Simulation summary

Compound & Symmetry & Case & Functional & Remark & Result \\
\hline
FeCoPtNi & Pmmm & +0.8% biaxial strain in the (001) plane & GGA-PBE & - & volume 12.5 Å³ per atom \\
ordered Ge$_{0.125}$Si$_{0.875}$ & Amm2 & under 6 GPa & GGA-PBEsol & - & volume 19.2 Å³ per atom \\
MnFe$_{2}$Ni$_{3}$ & P2/m & - & MACE-MPA-0 (machine-learned potential) & - & volume 11.5 Å³ per atom \\
TlAlPAs & Pmm2 & - & HSE06@PBE & - & calculated smallest direct gap 0.751 eV \\
PrBiTe$_{2}$Cl$_{2}$ & P4mm & - & MACE-MPA-0+D3(BJ) (machine-learned potential) & - & lowest optical phonon at the zone centre (negative if imaginary) -30.69 cm⁻¹ \\
ordered Mg$_{0.5}$Zn$_{0.5}$Te$_{0.25}$Se$_{0.75}$ & Fmm2 & +0.75% (001) biaxial strain & PBE+D3(BJ) & - & calculated band gap 1.69 eV \\
ordered Al$_{0.75}$In$_{0.25}$P & P$\bar{4}$3m & - & PBE+D3 & - & volume 21.8 Å³ per atom \\
Sc$_{3}$Y$_{2}$N$_{5}$ & R$\bar{3}$m & - & SCAN & - & hole mass (harmonic mean over directions) 0.362 m_e \\
Zr$_{3}$GeO$_{8}$ & Amm2 & - & MACE-MPA-0+D3(BJ) (machine-learned potential) & without LO-TO splitting & highest zone-center phonon frequency 747 cm⁻¹ \\
TaZr$_{2}$W$_{4}$Al & P4/mmm & with the lattice vectors of TaNb$_{2}$W$_{4}$Al & r2SCAN meta-GGA & - & calculated band gap 0.00 eV \\
ordered In$_{0.5}$Ga$_{0.5}$Se & - & two-dimensional crystal & PBEsol+SOC & doubtful & ionization potential 5.95 eV \\
K$_{5}$LiF$_{6}$ & P$\bar{3}$m1 & - & PW91 & - & volume 17.8 Å³ per atom \\
BaGaBO3F2 & P-62c & - & GGA-PBEsol & - & shear modulus (Hill average) 39.97 GPa; Young's modulus (Hill average) 101.8 GPa; elastic constant C11 161.3 GPa; elastic constant C12 77.26 GPa; elastic constant C13 39.51 GPa \\
InAlO$_{3}$ & R3 & +1.5% (0001) biaxial strain & GGA-PBEsol & - & energy relative to the unstrained cell 6.247 meV/atom; mean in-plane stress, positive in tension 6.353 GPa \\
T-lanthanum cuprate & I4/mmm & +3.6% biaxial strain parallel to (110), zero out-of-plane strain & GGA-PBEsol & - & density of states within about 0.2 eV of the Fermi level 0.153 states/eV per atom; energy relative to the unstrained cell 34.19 meV/atom; mean in-plane stress, positive in tension 10.90 GPa \\
cubic lithium bismuthide & - & - & r2SCAN meta-GGA & - & hole mass (harmonic mean over directions) 0.243 m_e \\